Q: What does RPBE on rescaled rev-vdW-DF2 geometries give for Ta in place of one Mo atom in the top plane of the Mo(100) surface (remark: the same calculation in rev-vdW-DF2 missed its lab check on pure metals)?
A: The substitution energy of Ta for Mo relative to bulk Ta and bulk Mo is -0.29 eV and the segregation energy E_seg with respect to the same type of site at a depth of 4.6 Å (negative if this site is favoured) is 0.03 eV.

Q: What does BEEF-vdW on rescaled rev-vdW-DF2 geometries give for a single Mg-for-Co substitution 4.1 Å under the mixed Al–Co termination of CoAl(110) (remark: the same calculation in rev-vdW-DF2 missed its lab check on pure metals)?
A: The Mg-on-Co substitutional formation energy E_form with chemical potentials from the elemental solids (Co ferromagnetic) is 2.39 eV.

Q: What does rev-vdW-DF2 give for F substituting for one Mo atom at a depth of 3.1 Å in Si-terminated tetragonal MoSi2(112) (F displaced from the lattice site after relaxation) (remark: this method missed its lab check on pure metals)?
A: The substitutional formation energy E_f (μ_F from gaseous HF minus 1/2 H2, μ_Mo from bulk solid Mo) is 3.39 eV and the segregation energy E_seg with respect to the same type of site at a depth of 5.0 Å (negative if this site is favoured) is -0.74 eV.

Q: What does RPBE on rescaled rev-vdW-DF2 geometries give for one O dopant at a first-layer Ir lattice site of the Ir(100) slab (O displaced from the lattice site after relaxation) (remark: the same calculation in rev-vdW-DF2 missed its lab check on pure metals; the real surface reconstructs, unlike this one; metastable, as the impurity lies lower away from the site)?
A: The formation energy of substitutional O on the Ir site relative to H2O(g) − H2(g) and Ir(s) is 1.27 eV and the segregation energy E_seg with respect to the same type of site at a depth of 3.8 Å (negative if this site is favoured) is -3.31 eV.

Q: What does BEEF-vdW on rescaled rev-vdW-DF2 geometries give for Sb in place of one Mo atom 1.5 Å below the Si-terminated Mo3Si(110) surface (Sb relaxes off the site) (remark: the same calculation in rev-vdW-DF2 missed its lab check on pure metals)?
A: The ΔE for host + SbH3(g) → host with Sb in place of one Mo + 3/2 H2(g) + Mo(s) is -0.32 eV and the segregation energy E_seg with respect to the same type of site at a depth of 4.1 Å (negative if this site is favoured) is -1.99 eV.

Task: estimate the r²SCAN+rVV10 on rescaled rev-vdW-DF2 geometries result for a single sulfur atom substituted into the aluminum lattice 2.4 Å beneath the (111) face (S displaced from the lattice site after relaxation) (remark: the same calculation in rev-vdW-DF2 missed its lab check on pure metals).
Answer: formation energy of substitutional S on the Al site relative to H2S(g) − H2(g) and Al(s) 0.48 eV and segregation energy E_seg with respect to the same type of site at a depth of 4.7 Å (negative if this site is favoured) -0.24 eV

Task: estimate the RPBE on rescaled rev-vdW-DF2 geometries result for Sb in place of one Ru atom 2.2 Å below the Ru/Si-terminated CsCl-type RuSi(110) surface (remark: the same calculation in rev-vdW-DF2 missed its lab check on pure metals; metastable, as a structure with a displaced host atom lies over 1 eV lower).
Answer: ΔE for host + SbH3(g) → host with Sb in place of one Ru + 3/2 H2(g) + Ru(s) 3.41 eV and segregation energy E_seg with respect to the same type of site at a depth of 4.2 Å (negative if this site is favoured) -1.03 eV

Task: estimate the r²SCAN+rVV10 on rescaled rev-vdW-DF2 geometries result for W in place of one Si atom 1.6 Å below the Ni/Si-terminated NiSi(010) surface (axes b < a < c) (remark: the same calculation in rev-vdW-DF2 missed its lab check on pure metals; a host atom moved far off its site; metastable, as a structure with a displaced host atom lies lower).
Answer: substitution energy of W for Si relative to bulk W and bulk Si 2.17 eV and segregation energy E_seg with respect to the same type of site at a depth of 5.0 Å (negative if this site is favoured) -1.25 eV

Q: What does rev-vdW-DF2 give for Br substituting for one Al atom in the top layer of Al/Sc-terminated Al3Sc(111) (Br displaced from the lattice site after relaxation) (remark: this method missed its lab check on pure metals; metastable, as the impurity lies lower away from the site)?
A: The substitutional formation energy E_f (μ_Br from gaseous HBr minus 1/2 H2, μ_Al from bulk solid Al) is -0.75 eV and the segregation energy E_seg with respect to the same type of site at a depth of 4.9 Å (negative if this site is favoured) is -2.28 eV.

Task: estimate the rev-vdW-DF2 result for a single In_Si defect 6.1 Å beneath the Si-terminated CoSi2(111) surface (remark: this method missed its lab check on pure metals; the thin clean slab is slightly more stable with its upper planes slid).
Answer: ΔE for host + InH3(g) → host with In in place of one Si + 3/2 H2(g) + Si(s) -0.14 eV

Q: What does RPBE on rescaled rev-vdW-DF2 geometries give for a single P_Si defect 1.9 Å beneath the Si-terminated PtSi(011) surface (cell edges b₀ < a₀ < c₀) (remark: the same calculation in rev-vdW-DF2 missed its lab check on pure metals)?
A: The ΔE for host + PH3(g) → host with P in place of one Si + 3/2 H2(g) + Si(s) is 0.95 eV and the segregation energy E_seg with respect to the same type of site at a depth of 5.1 Å (negative if this site is favoured) is -0.17 eV.

Q: What does r²SCAN+rVV10 on rescaled rev-vdW-DF2 geometries give for one C dopant at a first-layer Ru lattice site of the Ru(10-10) slab (C displaced from the lattice site after relaxation) (remark: the same calculation in rev-vdW-DF2 missed its lab check on pure metals)?
A: The substitution energy E_subst with CH4 gas minus 2 H2 as the C source and solid Ru as the Ru sink is 2.63 eV and the segregation energy E_seg with respect to the same type of site at a depth of 4.6 Å (negative if this site is favoured) is -2.19 eV.